Simulation summary

At the r2SCAN level, Hf5MoAl2 (R-3m) shows a maximum local moment m_max of 0.72 Bohr magnetons, a saturation magnetic polarisation J_s of 0.00 T, a magnitude of the spin polarisation P at the Fermi energy of 0.00 % and an energy of the lowest non-ferromagnetic order relative to the ferromagnetic state of -25 meV per magnetic atom.
According to r2SCAN, LiMnIr6 (Fm-3m) has a maximum local moment m_max of 3.16 Bohr magnetons, a saturation magnetic polarisation J_s of 0.00 T, a magnitude of the spin polarisation P at the Fermi energy of 0.00 % and an energy of the lowest non-ferromagnetic order relative to the ferromagnetic state of -65 meV per magnetic atom.
At the r2SCAN level, BaMoO3 (P6_3/mmc) (remark: the magnetic order is undecided) shows a maximum local moment m_max of 0.58 Bohr magnetons and a saturation magnetic polarisation J_s of 0.00 T.
At the r²SCAN+U level, LiFe2Ga2RhO8 (P4_32_12) shows a maximum local moment m_max of 3.78 Bohr magnetons, a saturation magnetic polarisation J_s of 0.00 T and an energy of the lowest non-ferromagnetic order relative to the ferromagnetic state of -20 meV per magnetic atom.
According to r2SCAN, CuNi8F24 (Pmmm) has a maximum local moment m_max of 1.14 Bohr magnetons, a saturation magnetic polarisation J_s of 0.28 T, a magnitude of the spin polarisation P at the Fermi energy of 100 % and an energy of the lowest non-ferromagnetic order relative to the ferromagnetic state of -5 meV per magnetic atom.
According to r2SCAN, LiCr2Te4 (C2/m) has a maximum local moment m_max of 3.11 Bohr magnetons, a saturation magnetic polarisation J_s of 0.36 T, a magnitude of the spin polarisation P at the Fermi energy of 32 % and an energy of the lowest non-ferromagnetic order relative to the ferromagnetic state of 6 meV per magnetic atom.
At the r2SCAN level, Eu2Cu3Ag6In8 (R-3m) (remark: the magnetic order is undecided) shows a maximum local moment m_max of 6.89 Bohr magnetons, a saturation magnetic polarisation J_s of 0.00 T, a magnitude of the spin polarisation P at the Fermi energy of 0.00 % and an energy of the lowest non-ferromagnetic order relative to the ferromagnetic state of -3 meV per magnetic atom.
According to r²SCANh, Bi2FeGaO6 (R3) has a maximum local moment m_max of 3.92 Bohr magnetons, a saturation magnetic polarisation J_s of 0.00 T and an energy of the lowest non-ferromagnetic order relative to the ferromagnetic state of -16 meV per magnetic atom.
According to r2SCAN, Mn3Be2Ge3 (Cmcm) has a maximum local moment m_max of 3.63 Bohr magnetons, a saturation magnetic polarisation J_s of 0.00 T, a magnitude of the spin polarisation P at the Fermi energy of 0.00 % and an energy of the lowest non-ferromagnetic order relative to the ferromagnetic state of -69.6 meV per magnetic atom.
At the r²SCAN+U level, MgVO2 (P4/mmm) shows a maximum local moment m_max of 2.18 Bohr magnetons, a saturation magnetic polarisation J_s of 0.00 T and an energy of the lowest non-ferromagnetic order relative to the ferromagnetic state of -220 meV per magnetic atom.
At the r²SCAN+U level, FeSbO2F2 (C2/c) shows a maximum local moment m_max of 4.03 Bohr magnetons, a saturation magnetic polarisation J_s of 0.00 T and an energy of the lowest non-ferromagnetic order relative to the ferromagnetic state of -72 meV per magnetic atom.
According to r²SCAN+D4, TiNb (Pnma) (remark: the magnetic order is undecided) has a maximum local moment m_max of 0.31 Bohr magnetons, a saturation magnetic polarisation J_s of 0.00 T, a magnitude of the spin polarisation P at the Fermi energy of 0.00 % and an energy of the lowest non-ferromagnetic order relative to the ferromagnetic state of -1 meV per magnetic atom.
At the r2SCAN level, ScMnRh2 (P4/mmm) (remark: the magnetic order is undecided) shows a maximum local moment m_max of 4.01 Bohr magnetons, a saturation magnetic polarisation J_s of 0.88 T, a magnitude of the spin polarisation P at the Fermi energy of 4 % and an energy of the lowest non-ferromagnetic order relative to the ferromagnetic state of 1 meV per magnetic atom.
At the r²SCAN+U level, LaFeF6 (R-3) shows a maximum local moment m_max of 4.08 Bohr magnetons, a saturation magnetic polarisation J_s of 0.00 T and an energy of the lowest non-ferromagnetic order relative to the ferromagnetic state of -2 meV per magnetic atom.
According to r²SCANh, Ta2V4O9 (C2/c) has a maximum local moment m_max of 2.06 Bohr magnetons, a saturation magnetic polarisation J_s of 0.00 T and an energy of the lowest non-ferromagnetic order relative to the ferromagnetic state of -197 meV per magnetic atom.
At the r2SCAN level, BaNd2MnSeS4 (Pnma) (remark: 4f moments left out) shows a maximum local moment m_max of 4.19 Bohr magnetons, a saturation magnetic polarisation J_s of 0.00 T and an energy of the lowest non-ferromagnetic order relative to the ferromagnetic state of -10 meV per magnetic atom.
At the r²SCAN+U level, AlCrV2O8 (P-1) shows a maximum local moment m_max of 2.28 Bohr magnetons, a saturation magnetic polarisation J_s of 0.00 T and an energy of the lowest non-ferromagnetic order relative to the ferromagnetic state of -1.4 meV per magnetic atom.
At the r2SCAN level, Gd2Te2O7 (Fd-3m) (remark: the magnetic order is undecided) shows a maximum local moment m_max of 6.87 Bohr magnetons, a saturation magnetic polarisation J_s of 0.00 T and an energy of the lowest non-ferromagnetic order relative to the ferromagnetic state of -2 meV per magnetic atom.
At the r2SCAN level, YMnGa (Imma) shows a maximum local moment m_max of 3.80 Bohr magnetons, a saturation magnetic polarisation J_s of 0.00 T, a magnitude of the spin polarisation P at the Fermi energy of 0.00 % and an energy of the lowest non-ferromagnetic order relative to the ferromagnetic state of -71 meV per magnetic atom.
According to r2SCAN, BaLa2N6 (I4/mmm) has a maximum local moment m_max of 0.23 Bohr magnetons, a saturation magnetic polarisation J_s of 0.01 T and a magnitude of the spin polarisation P at the Fermi energy of 40 %.
At the r²SCAN+U level, Li3Ti2O5 (C2/m) shows a maximum local moment m_max of 0.57 Bohr magnetons, a saturation magnetic polarisation J_s of 0.00 T and an energy of the lowest non-ferromagnetic order relative to the ferromagnetic state of -58 meV per magnetic atom.
At the r2SCAN level, Ti5Pt5AlGe2Si2 (I-4m2) (remark: the magnetic order is undecided) shows a maximum local moment m_max of 0.13 Bohr magnetons, a saturation magnetic polarisation J_s of 0.03 T, a magnitude of the spin polarisation P at the Fermi energy of 4 % and an energy of the lowest non-ferromagnetic order relative to the ferromagnetic state of 1 meV per magnetic atom.
At the PBEsol level, Y4CON2 (R-3m) (remark: the magnetic order is undecided) shows a maximum local moment m_max of 0.29 Bohr magnetons, a saturation magnetic polarisation J_s of 0.02 T, a magnitude of the spin polarisation P at the Fermi energy of 26 % and an energy of the lowest non-ferromagnetic order relative to the ferromagnetic state of 0.0 meV per magnetic atom.
At the r²SCAN+U level, lithium nickel oxide (P2_1/m) shows a maximum local moment m_max of 0.95 Bohr magnetons, a saturation magnetic polarisation J_s of 0.00 T and an energy of the lowest non-ferromagnetic order relative to the ferromagnetic state of -45 meV per magnetic atom.